Relaxed structures from a DFT study of Mn at the coincidence interface of Ru(0001) with Ti(0001)

They can include metastable forms and reference structures, such as a clean host or a free molecule. Learned potentials proposed many of the starting structures, and made any amorphous part.

A periodic cell (MnRu95Ti52, net moment 2.3 μB), relaxed in r2SCAN with the first 29 atoms held:
148
Lattice="10.8168 0 0 -5.4084 9.3676 0 -5.4084 3.1225 21.8611" pbc="T T T"
Ti -4.581 6.018 18.827
Ti 5.49 3.174 18.908
Ti -2.504 3.744 18.884
Ti 0.239 4.628 18.886
Ti 3.228 5.356 18.884
Ti -1.746 6.794 18.908
Ti 1.175 7.486 18.897
Ti -6.671 8.085 18.908
Ti -3.651 8.953 18.884
Ti -0.779 9.666 18.897
Ti -8.731 10.269 18.897
Ti -5.787 10.888 18.886
Ti -2.787 11.906 18.886
Ru 3.575 4.398 21.034
Ru -4.574 4.484 21.018
Ru -1.848 4.523 21.034
Ru -5.912 6.779 21.018
Ru -3.257 6.791 21.018
Ru -0.455 6.775 21.002
Ru 2.245 6.794 21.012
Ru -4.653 9.132 21.034
Ru -1.913 9.085 21.012
Ru 0.827 9.14 21.046
Ru -7.3 9.213 21.002
Ru -0.58 11.433 21.002
Ru -8.667 11.541 21.012
Ru 0.93 4.431 21.095
Ru -3.303 11.407 21.095
Ru -5.962 11.584 21.095
Ru -0.527 2.112 1.322
Ru 2.178 2.114 1.322
Ru 4.903 2.118 1.34
Ru 7.608 2.125 1.347
Ru 3.543 4.439 1.31
Ru -1.872 4.479 1.309
Ru 0.822 4.458 1.327
Ru 6.25 4.455 1.31
Ru -3.24 6.814 1.308
Ru -0.539 6.817 1.342
Ru 2.173 6.774 1.349
Ru 4.871 6.783 1.307
Ru -4.606 9.14 1.312
Ru 3.521 9.122 1.348
Ru 0.825 9.141 1.364
Ru -1.899 9.155 1.353
Ru 0.822 1.334 3.446
Ru 3.526 1.342 3.434
Ru 8.942 1.333 3.434
Ru -0.53 3.679 3.432
Ru 2.174 3.677 3.43
Ru 4.882 3.681 3.431
Ru 7.591 3.685 3.435
Ru -1.887 6.019 3.429
Ru 0.817 6.011 3.442
Ru 3.528 6.006 3.434
Ru 6.231 6.018 3.439
Ru -3.243 8.365 3.43
Ru 4.878 8.354 3.425
Ru 6.237 1.342 3.457
Ru -0.54 8.362 3.457
Ru 2.179 8.351 3.458
Ru -0.528 2.115 5.576
Ru 2.17 2.112 5.575
Ru 4.868 2.107 5.593
Ru 7.579 2.112 5.596
Ru -1.88 4.45 5.588
Ru 6.222 4.449 5.572
Ru 0.823 4.453 5.596
Ru 3.514 4.456 5.587
Ru -3.225 6.798 5.571
Ru -0.52 6.795 5.591
Ru 2.172 6.804 5.596
Ru 4.872 6.807 5.569
Ru -4.581 9.149 5.569
Ru -1.881 9.141 5.599
Ru 0.821 9.141 5.588
Ru 3.529 9.158 5.595
Mn 0.821 1.339 7.723
Ru 3.512 1.31 7.714
Ru 6.213 1.337 7.717
Ru -1.901 1.355 7.716
Ru -3.262 3.678 7.686
Ru -0.536 3.678 7.707
Ru 2.169 3.675 7.712
Ru 4.852 3.667 7.681
Ru -4.592 6.016 7.663
Ru -1.866 6.005 7.677
Ru 0.841 6.021 7.714
Ru 3.53 6.035 7.681
Ru -3.224 8.342 7.689
Ru -0.521 8.344 7.717
Ru -5.936 8.392 7.673
Ru 2.185 8.375 7.713
Ru 6.115 4.486 9.814
Ru -3.215 6.693 9.785
Ru 4.937 6.878 9.777
Ru 0.826 9.14 9.841
Ru -0.502 2.114 9.897
Ru 2.161 2.127 9.912
Ru 4.815 2.11 9.866
Ru 7.502 2.146 9.88
Ru -1.915 4.401 9.85
Ru 0.804 4.432 9.864
Ru 3.473 4.517 9.854
Ru -0.502 6.74 9.882
Ru 2.225 6.848 9.891
Ru -1.868 9.066 9.876
Ru -4.512 9.163 9.873
Ru 3.561 9.2 9.864
Ti -1.958 2.127 11.949
Ti 3.887 3.559 11.998
Ti -3.953 4.284 12.005
Ti -1.214 5.166 12.001
Ti 1.607 5.745 11.984
Ti 4.492 6.361 11.992
Ti -3.328 7.404 11.992
Ti -0.393 8.015 11.987
Ti 2.469 8.61 11.992
Ti -5.478 9.318 12.006
Ti -2.45 10.206 11.993
Ti 0.523 10.802 11.986
Ti 0.885 2.907 12.065
Ti 2.541 2.444 14.336
Ti 5.442 3.148 14.286
Ti -2.434 3.819 14.305
Ti 0.41 4.588 14.329
Ti 3.305 5.28 14.3
Ti -4.548 6.021 14.254
Ti -1.656 6.748 14.279
Ti 1.262 7.457 14.287
Ti -6.627 8.156 14.281
Ti -3.702 8.951 14.306
Ti -0.804 9.635 14.279
Ti 2.13 10.347 14.271
Ti -5.792 11.04 14.326
Ti 0.84 2.897 16.63
Ti 3.805 3.634 16.585
Ti -4.121 4.331 16.56
Ti -1.274 5.095 16.583
Ti 1.666 5.768 16.602
Ti -6.247 6.475 16.558
Ti -3.327 7.245 16.559
Ti -0.42 7.943 16.607
Ti 2.511 8.651 16.604
Ti -5.409 9.333 16.579
Ti -2.485 10.119 16.606
Ti 0.438 10.829 16.605
Ti -7.461 11.537 16.6

A slab (MnRu95Ti52, net moment 17.1 μB), relaxed in r2SCAN with the first 29 atoms held:
148
Lattice="10.8168 0 0 -5.4084 9.3676 0 0 0 32.56" pbc="T T F"
Ti 4.628 0.299 13.322
Ti 7.493 0.902 13.322
Ti -0.381 1.521 13.312
Ti 2.62 2.539 13.312
Ti 5.489 3.175 13.334
Ti 8.312 3.745 13.309
Ti 0.238 4.629 13.312
Ti 3.227 5.357 13.309
Ti 6.235 6.019 13.253
Ti -1.747 6.795 13.334
Ti 1.174 7.487 13.322
Ti 4.145 8.086 13.334
Ti -3.652 8.955 13.309
Ru 4.827 2.066 15.428
Ru 7.557 2.175 15.438
Ru 6.242 4.485 15.444
Ru -3.258 6.792 15.444
Ru -0.456 6.776 15.428
Ru 2.244 6.795 15.438
Ru 4.903 6.78 15.444
Ru -1.915 9.086 15.438
Ru 3.516 9.214 15.428
Ru 2.104 2.04 15.521
Ru -0.555 2.217 15.521
Ru 0.929 4.432 15.521
Ru 3.573 4.399 15.46
Ru -1.849 4.524 15.46
Ru -4.655 9.133 15.46
Ru 0.826 9.141 15.472
Ti -0.006 0.026 6.498
Ti 2.91 0.758 6.516
Ti 5.824 1.461 6.516
Ti 8.739 2.173 6.515
Ti 0.825 2.904 6.511
Ti 3.731 3.624 6.498
Ti 6.653 4.345 6.498
Ti -1.252 5.063 6.498
Ti 1.643 5.785 6.516
Ti 4.567 6.505 6.498
Ti -3.336 7.232 6.498
Ti -0.425 7.957 6.514
Ti 2.483 8.665 6.515
Ti 4.566 0.263 8.682
Ti 7.485 0.984 8.682
Ti -0.407 1.699 8.682
Ti 2.485 2.44 8.683
Ti 5.394 3.15 8.661
Ti 8.312 3.861 8.662
Ti 0.398 4.573 8.682
Ti 3.321 5.309 8.663
Ti 6.234 6.027 8.659
Ti -1.671 6.738 8.661
Ti 1.24 7.466 8.682
Ti 4.161 8.191 8.661
Ti -3.747 8.91 8.662
Ti 2.896 0.759 11.045
Ti 8.752 2.176 11.046
Ti 3.789 3.638 11.022
Ti 6.678 4.326 11.013
Ti -1.296 5.098 11.025
Ti 1.643 5.764 11.045
Ti 4.543 6.486 11.012
Ti -3.335 7.256 11.013
Ti 5.391 9.331 11.024
Ti 5.828 1.471 11.055
Ti 0.826 2.9 11.07
Ti -0.439 7.946 11.055
Ti 2.496 8.65 11.055
Ru 2.175 0.527 17.628
Ru 4.87 0.539 17.595
Ru 7.577 0.573 17.596
Ru 10.276 0.573 17.623
Ru 0.827 2.897 17.648
Ru 3.522 2.878 17.638
Ru 6.21 2.894 17.596
Ru 8.915 2.915 17.631
Ru -0.504 5.242 17.626
Ru 2.204 5.25 17.628
Ru 4.882 5.237 17.607
Ru 7.586 5.24 17.61
Ru -1.865 7.562 17.6
Ru 0.843 7.58 17.597
Ru 3.539 7.603 17.596
Ru 6.232 7.582 17.608
Ru -0.539 2.121 19.725
Ru 2.18 2.104 19.728
Ru 4.883 2.108 19.71
Ru 7.575 2.122 19.712
Ru -1.879 4.468 19.721
Ru 0.835 4.465 19.737
Ru 3.539 4.454 19.719
Ru 6.234 4.457 19.725
Ru -3.231 6.8 19.717
Ru -0.52 6.804 19.711
Ru 2.185 6.807 19.712
Ru 4.882 6.8 19.713
Ru -4.591 9.135 19.717
Ru -1.878 9.129 19.724
Ru 0.825 9.14 19.709
Ru 3.521 9.145 19.709
Ru 2.175 0.552 21.865
Ru 4.879 0.553 21.857
Ru 7.582 0.558 21.862
Ru 10.29 0.557 21.868
Ru 0.824 2.897 21.86
Ru 3.528 2.897 21.882
Ru 6.23 2.9 21.865
Ru 8.935 2.9 21.867
Ru -0.524 5.238 21.875
Ru 2.18 5.24 21.866
Ru 4.881 5.24 21.866
Ru 7.581 5.238 21.875
Ru -1.88 7.58 21.875
Ru 0.826 7.581 21.859
Ru 3.531 7.582 21.868
Ru 6.234 7.581 21.867
Ru -0.534 2.116 24.009
Ru 2.19 2.122 23.996
Ru 4.869 2.122 23.989
Ru 7.588 2.116 24.006
Ru 3.528 4.442 23.997
Ru -1.88 4.46 24.012
Ru 0.83 4.455 24.021
Ru 6.227 4.455 24.022
Ru -3.231 6.799 24.013
Ru -0.528 6.801 24.008
Ru 2.174 6.805 24.006
Ru 4.883 6.803 24.01
Ru -4.589 9.137 24.009
Ru -1.88 9.147 24.018
Ru 0.826 9.138 24.007
Ru 3.526 9.142 24
Ru 7.577 0.557 26.047
Ru 10.294 0.558 26.049
Ru 3.527 7.573 26.049
Ru 2.149 0.524 26.054
Ru 4.908 0.522 26.053
Ru 0.784 2.889 26.053
Ru 6.277 2.889 26.055
Ru 8.938 2.901 26.054
Ru -0.518 5.234 26.061
Ru 7.577 5.235 26.062
Ru 2.163 5.277 26.054
Ru 4.896 5.277 26.055
Ru -1.879 7.594 26.062
Ru 0.821 7.581 26.053
Ru 6.234 7.58 26.054
Mn 3.53 2.897 26.256

A slab (MnRu95Ti52, net moment 16.3 μB), relaxed in r2SCAN with the first 29 atoms held:
148
Lattice="10.8168 0 0 -5.4084 9.3676 0 0 0 32.56" pbc="T T F"
Ti 4.628 0.299 13.322
Ti 7.493 0.902 13.322
Ti -0.381 1.521 13.312
Ti 2.62 2.539 13.312
Ti 5.489 3.175 13.334
Ti 8.312 3.745 13.309
Ti 0.238 4.629 13.312
Ti 3.227 5.357 13.309
Ti 6.235 6.019 13.253
Ti -1.747 6.795 13.334
Ti 1.174 7.487 13.322
Ti 4.145 8.086 13.334
Ti -3.652 8.955 13.309
Ru 4.827 2.066 15.428
Ru 7.557 2.175 15.438
Ru 6.242 4.485 15.444
Ru -3.258 6.792 15.444
Ru -0.456 6.776 15.428
Ru 2.244 6.795 15.438
Ru 4.903 6.78 15.444
Ru -1.915 9.086 15.438
Ru 3.516 9.214 15.428
Ru 2.104 2.04 15.521
Ru -0.555 2.217 15.521
Ru 0.929 4.432 15.521
Ru 3.573 4.399 15.46
Ru -1.849 4.524 15.46
Ru -4.655 9.133 15.46
Ru 0.826 9.141 15.472
Ti 0 0.016 6.499
Ti 2.917 0.746 6.516
Ti 5.831 1.45 6.516
Ti 8.745 2.162 6.516
Ti 0.831 2.894 6.512
Ti 3.738 3.613 6.499
Ti 6.658 4.335 6.499
Ti -1.245 5.051 6.499
Ti 1.649 5.774 6.516
Ti 4.573 6.494 6.499
Ti -3.33 7.22 6.499
Ti -0.419 7.945 6.516
Ti 2.49 8.653 6.516
Ti 4.572 0.254 8.682
Ti 7.49 0.975 8.682
Ti -0.402 1.69 8.683
Ti 2.49 2.43 8.683
Ti 5.399 3.139 8.662
Ti 8.318 3.852 8.662
Ti 0.403 4.563 8.683
Ti 3.325 5.3 8.663
Ti 6.239 6.017 8.66
Ti -1.666 6.729 8.662
Ti 1.246 7.455 8.682
Ti 4.167 8.182 8.662
Ti -3.742 8.9 8.663
Ti 2.9 0.754 11.046
Ti 8.756 2.172 11.046
Ti 3.792 3.634 11.024
Ti 6.681 4.32 11.013
Ti -1.294 5.093 11.023
Ti 1.646 5.759 11.046
Ti 4.544 6.482 11.014
Ti -3.333 7.25 11.013
Ti 5.394 9.326 11.024
Ti 5.83 1.466 11.055
Ti 0.829 2.894 11.071
Ti -0.437 7.941 11.056
Ti 2.498 8.645 11.056
Ru 2.172 0.528 17.63
Ru 4.87 0.539 17.595
Ru 7.576 0.572 17.602
Ru 10.275 0.573 17.623
Ru 0.825 2.896 17.647
Ru 3.521 2.876 17.623
Ru 6.21 2.894 17.599
Ru 8.915 2.915 17.631
Ru -0.507 5.242 17.63
Ru 4.881 5.237 17.613
Ru 7.586 5.24 17.609
Ru 2.203 5.252 17.631
Ru -1.866 7.561 17.597
Ru 0.846 7.579 17.597
Ru 3.537 7.602 17.6
Ru 6.231 7.582 17.607
Ru -0.539 2.121 19.727
Ru 2.179 2.103 19.727
Ru 4.882 2.107 19.708
Ru 7.574 2.121 19.716
Ru -1.881 4.468 19.722
Ru 0.834 4.465 19.725
Ru 3.538 4.452 19.718
Ru 6.234 4.457 19.717
Ru -3.231 6.8 19.714
Ru -0.522 6.805 19.707
Ru 2.186 6.807 19.73
Ru 4.881 6.801 19.713
Ru -4.592 9.136 19.718
Ru -1.879 9.13 19.713
Ru 0.823 9.142 19.709
Ru 3.521 9.146 19.708
Ru 0.826 7.582 21.847
Ru 2.174 0.553 21.871
Ru 4.878 0.553 21.862
Ru 7.582 0.554 21.861
Ru 10.287 0.556 21.87
Ru 0.824 2.898 21.864
Ru 3.527 2.897 21.87
Ru 6.227 2.898 21.87
Ru 8.934 2.9 21.87
Ru -0.524 5.242 21.868
Ru 2.178 5.24 21.856
Ru 4.875 5.243 21.869
Ru 7.582 5.24 21.87
Ru -1.881 7.578 21.87
Ru 3.53 7.584 21.857
Ru 6.232 7.581 21.871
Ru -0.528 2.115 24.015
Ru 2.175 2.115 24.015
Ru 4.879 2.114 24.011
Ru 7.582 2.113 24.006
Ru -1.878 4.461 24.009
Ru 0.82 4.459 24.012
Ru 3.532 4.457 24.013
Ru 6.229 4.46 24.01
Ru -3.234 6.802 24.016
Ru -0.53 6.798 24.008
Mn 2.176 6.8 24.024
Ru 4.881 6.796 24.014
Ru -4.587 9.142 24.016
Ru -1.881 9.141 24.012
Ru 0.825 9.145 24.009
Ru 3.523 9.146 24.009
Ru 7.582 0.561 26.046
Ru -0.534 5.236 26.048
Ru 2.176 5.248 26.05
Ru 4.886 5.235 26.048
Ru 0.832 7.578 26.049
Ru 2.175 0.555 26.061
Ru 4.884 0.556 26.055
Ru 10.288 0.556 26.057
Ru 0.824 2.898 26.054
Ru 3.529 2.897 26.056
Ru 6.241 2.899 26.056
Ru 8.93 2.903 26.055
Ru 7.586 5.232 26.056
Ru -1.879 7.583 26.057
Ru 3.518 7.575 26.05
Ru 6.231 7.581 26.057

A slab (MnRu96Ti52, net moment 11.5 μB), relaxed in r2SCAN with the first 29 atoms held:
149
Lattice="10.8168 0 0 -5.4084 9.3676 0 0 0 32.56" pbc="T T F"
Ti 4.628 0.299 13.322
Ti 7.493 0.902 13.322
Ti -0.381 1.521 13.312
Ti 2.62 2.539 13.312
Ti 5.489 3.175 13.334
Ti 8.312 3.745 13.309
Ti 0.238 4.629 13.312
Ti 3.227 5.357 13.309
Ti 6.235 6.019 13.253
Ti -1.747 6.795 13.334
Ti 1.174 7.487 13.322
Ti 4.145 8.086 13.334
Ti -3.652 8.955 13.309
Ru 4.827 2.066 15.428
Ru 7.557 2.175 15.438
Ru 6.242 4.485 15.444
Ru -3.258 6.792 15.444
Ru -0.456 6.776 15.428
Ru 2.244 6.795 15.438
Ru 4.903 6.78 15.444
Ru -1.915 9.086 15.438
Ru 3.516 9.214 15.428
Ru 2.104 2.04 15.521
Ru -0.555 2.217 15.521
Ru 0.929 4.432 15.521
Ru 3.573 4.399 15.46
Ru -1.849 4.524 15.46
Ru -4.655 9.133 15.46
Ru 0.826 9.141 15.472
Mn -0.29 3.918 4.679
Ti 3.699 3.618 6.436
Ti 6.716 4.368 6.448
Ti -0.035 0.078 6.453
Ti 2.947 0.695 6.5
Ti 5.838 1.52 6.528
Ti 8.808 2.262 6.473
Ti 1.529 5.657 6.45
Ti 4.562 6.43 6.549
Ti -3.411 7.287 6.496
Ti -0.395 7.936 6.456
Ti 2.509 8.646 6.554
Ti 0.847 2.832 6.745
Ti -1.31 5.1 6.75
Ti 5.368 3.236 8.622
Ti 3.241 5.268 8.644
Ti 1.222 7.388 8.643
Ti 4.625 0.244 8.65
Ti 7.495 0.99 8.662
Ti 2.61 2.389 8.733
Ti 8.232 3.777 8.739
Ti 6.305 5.988 8.665
Ti -1.717 6.897 8.71
Ti 4.219 8.162 8.662
Ti -3.806 8.983 8.652
Ti -0.502 1.635 8.762
Ti 0.421 4.592 8.829
Ti 2.92 0.723 11.041
Ti 5.823 1.49 11.04
Ti 0.843 2.855 11.047
Ti 3.782 3.638 11.022
Ti 6.658 4.321 11.027
Ti -1.34 5.119 10.991
Ti 4.537 6.464 11.005
Ti -3.356 7.274 11.015
Ti 2.491 8.65 11.039
Ti 5.383 9.316 11.034
Ti 8.742 2.17 11.058
Ti 1.664 5.781 11.051
Ti -0.412 7.947 11.051
Ru 2.172 0.527 17.631
Ru 4.87 0.539 17.596
Ru 7.577 0.572 17.596
Ru 10.275 0.572 17.626
Ru 0.825 2.896 17.649
Ru 3.521 2.876 17.625
Ru 6.21 2.894 17.599
Ru 8.915 2.914 17.631
Ru -0.506 5.242 17.626
Ru 2.203 5.25 17.632
Ru 4.881 5.237 17.608
Ru 7.587 5.24 17.609
Ru -1.865 7.561 17.598
Ru 0.844 7.579 17.596
Ru 3.538 7.603 17.598
Ru 6.231 7.582 17.609
Ru -0.539 2.12 19.729
Ru 2.179 2.103 19.728
Ru 4.882 2.107 19.71
Ru 7.574 2.12 19.715
Ru -1.88 4.468 19.721
Ru 0.834 4.465 19.729
Ru 3.538 4.452 19.72
Ru 6.234 4.457 19.716
Ru -3.231 6.8 19.716
Ru -0.52 6.804 19.71
Ru 2.187 6.807 19.715
Ru 4.88 6.799 19.716
Ru -4.593 9.136 19.72
Ru -1.878 9.129 19.715
Ru 0.825 9.141 19.712
Ru 3.521 9.145 19.711
Ru 2.175 0.552 21.871
Ru 4.878 0.553 21.863
Ru 7.582 0.558 21.863
Ru 10.287 0.556 21.871
Ru 0.823 2.897 21.865
Ru 3.527 2.896 21.871
Ru 6.228 2.899 21.871
Ru 8.934 2.899 21.871
Ru -0.527 5.239 21.871
Ru 2.179 5.24 21.871
Ru 4.88 5.24 21.871
Ru 7.583 5.239 21.871
Ru -1.881 7.578 21.871
Ru 0.826 7.581 21.863
Ru 3.531 7.583 21.871
Ru 6.233 7.58 21.871
Ru -0.53 2.116 24.013
Ru 2.175 2.115 24.013
Ru 4.88 2.114 24.009
Ru 7.582 2.116 24.01
Ru -1.88 4.459 24.014
Ru 0.824 4.458 24.013
Ru 3.528 4.456 24.014
Ru 6.232 4.458 24.014
Ru -3.233 6.8 24.014
Ru -0.528 6.801 24.009
Ru 2.176 6.8 24.01
Ru 4.879 6.799 24.014
Ru -4.587 9.141 24.014
Ru -1.881 9.141 24.01
Ru 0.823 9.142 24.01
Ru 3.526 9.142 24.009
Ru 2.175 0.555 26.056
Ru 4.882 0.555 26.056
Ru 7.583 0.553 26.056
Ru 10.287 0.555 26.057
Ru 0.824 2.897 26.054
Ru 3.528 2.896 26.057
Ru 6.234 2.895 26.057
Ru 8.937 2.898 26.057
Ru -0.527 5.24 26.057
Ru 2.176 5.238 26.056
Ru 4.881 5.238 26.057
Ru 7.585 5.24 26.057
Ru -1.879 7.583 26.057
Ru 0.823 7.583 26.056
Ru 3.526 7.58 26.057
Ru 6.231 7.581 26.057

A slab (MnRu96Ti52, net moment 11.6 μB), relaxed in r2SCAN with the first 29 atoms held:
149
Lattice="10.8168 0 0 -5.4084 9.3676 0 0 0 32.56" pbc="T T F"
Ti 4.628 0.299 13.322
Ti 7.493 0.902 13.322
Ti -0.381 1.521 13.312
Ti 2.62 2.539 13.312
Ti 5.489 3.175 13.334
Ti 8.312 3.745 13.309
Ti 0.238 4.629 13.312
Ti 3.227 5.357 13.309
Ti 6.235 6.019 13.253
Ti -1.747 6.795 13.334
Ti 1.174 7.487 13.322
Ti 4.145 8.086 13.334
Ti -3.652 8.955 13.309
Ru 4.827 2.066 15.428
Ru 7.557 2.175 15.438
Ru 6.242 4.485 15.444
Ru -3.258 6.792 15.444
Ru -0.456 6.776 15.428
Ru 2.244 6.795 15.438
Ru 4.903 6.78 15.444
Ru -1.915 9.086 15.438
Ru 3.516 9.214 15.428
Ru 2.104 2.04 15.521
Ru -0.555 2.217 15.521
Ru 0.929 4.432 15.521
Ru 3.573 4.399 15.46
Ru -1.849 4.524 15.46
Ru -4.655 9.133 15.46
Ru 0.826 9.141 15.472
Mn 6.808 0.305 4.669
Ti 10.781 0.025 6.439
Ti 8.621 2.041 6.444
Ti 6.681 4.33 6.438
Ti 2.972 0.768 6.464
Ti 3.673 3.667 6.493
Ti 1.614 5.833 6.468
Ti 4.613 6.447 6.486
Ti -3.334 7.287 6.512
Ti -0.336 8.052 6.473
Ti 0.817 2.847 6.558
Ti -1.218 5.049 6.553
Ti 5.78 1.497 6.733
Ti 2.516 8.587 6.741
Ti 8.293 3.783 8.623
Ti 3.27 5.374 8.643
Ti 6.295 5.998 8.636
Ti -1.661 6.768 8.638
Ti -3.767 8.994 8.627
Ti -0.485 1.667 8.658
Ti 2.547 2.399 8.682
Ti 5.36 3.283 8.702
Ti 0.464 4.547 8.693
Ti 4.291 8.145 8.711
Ti 4.509 0.203 8.753
Ti 7.506 0.996 8.818
Ti 1.159 7.393 8.757
Ti 5.794 1.487 11.032
Ti 8.773 2.202 11.047
Ti 3.77 3.654 11.024
Ti 6.704 4.323 11.008
Ti -1.305 5.106 11.001
Ti 4.563 6.451 11.009
Ti -3.339 7.275 10.996
Ti 2.51 8.611 11.03
Ti 5.39 9.338 11.021
Ti 2.883 0.752 11.057
Ti 0.821 2.874 11.071
Ti 1.649 5.742 11.054
Ti -0.447 7.935 11.064
Ru 2.172 0.527 17.63
Ru 4.87 0.539 17.597
Ru 7.577 0.571 17.597
Ru 10.275 0.572 17.625
Ru 0.825 2.896 17.649
Ru 3.52 2.876 17.625
Ru 6.209 2.894 17.598
Ru 8.915 2.914 17.63
Ru -0.506 5.242 17.624
Ru 2.203 5.249 17.631
Ru 4.881 5.237 17.608
Ru 7.587 5.241 17.609
Ru -1.865 7.561 17.598
Ru 0.843 7.58 17.596
Ru 3.538 7.603 17.598
Ru 6.231 7.582 17.608
Ru -0.539 2.12 19.728
Ru 2.179 2.103 19.728
Ru 4.882 2.107 19.71
Ru 7.574 2.121 19.714
Ru -1.88 4.468 19.72
Ru 0.834 4.465 19.728
Ru 3.538 4.452 19.72
Ru 6.234 4.457 19.716
Ru -3.231 6.8 19.716
Ru -0.52 6.804 19.71
Ru 2.186 6.807 19.714
Ru 4.88 6.8 19.716
Ru -4.593 9.136 19.72
Ru -1.878 9.129 19.714
Ru 0.825 9.141 19.712
Ru 3.521 9.145 19.71
Ru 2.174 0.552 21.871
Ru 4.878 0.553 21.863
Ru 7.582 0.558 21.863
Ru 10.287 0.556 21.87
Ru 0.823 2.897 21.865
Ru 3.527 2.896 21.87
Ru 6.228 2.899 21.87
Ru 8.934 2.899 21.87
Ru -0.527 5.239 21.87
Ru 2.178 5.24 21.87
Ru 4.88 5.24 21.871
Ru 7.582 5.239 21.871
Ru -1.881 7.578 21.871
Ru 0.826 7.582 21.863
Ru 3.53 7.583 21.87
Ru 6.233 7.58 21.871
Ru -0.53 2.116 24.012
Ru 2.175 2.115 24.013
Ru 4.88 2.114 24.009
Ru 7.582 2.116 24.01
Ru -1.88 4.459 24.013
Ru 0.823 4.458 24.012
Ru 3.528 4.456 24.014
Ru 6.232 4.458 24.014
Ru -3.233 6.8 24.014
Ru -0.528 6.801 24.009
Ru 2.175 6.8 24.01
Ru 4.879 6.799 24.014
Ru -4.587 9.142 24.013
Ru -1.881 9.141 24.01
Ru 0.823 9.142 24.01
Ru 3.525 9.142 24.009
Ru 2.175 0.555 26.056
Ru 4.882 0.555 26.055
Ru 7.583 0.553 26.055
Ru 10.287 0.555 26.056
Ru 0.824 2.897 26.054
Ru 3.528 2.896 26.056
Ru 6.234 2.896 26.057
Ru 8.937 2.898 26.056
Ru -0.527 5.24 26.057
Ru 2.176 5.238 26.056
Ru 4.881 5.238 26.057
Ru 7.585 5.24 26.057
Ru -1.88 7.583 26.057
Ru 0.823 7.583 26.055
Ru 3.526 7.58 26.057
Ru 6.231 7.581 26.056
